Formula	Space group	Case	Method	Distance between the Nb-Al neighbours that the load stretches most (at 0% tensile strain) [Å]	Distance between the Nb-Al neighbours that the load stretches most (at 1.2% tensile strain) [Å]	Distance between the Nb-Al neighbours that the load stretches most (at 3% tensile strain) [Å]	Distance between the Nb-Al neighbours that the load stretches most (at 6% tensile strain) [Å]	Distance between the Nb-Al neighbours that the load stretches most (at 9% tensile strain) [Å]	Distance between the Nb-Al neighbours that the load stretches most (at 12% tensile strain) [Å]
NbAl3	I4/mmm	D022 structure, in uniaxial strain normal to (110), lateral lattice held	r2SCAN meta-GGA	2.710	2.742	2.791	2.872	2.954	3.035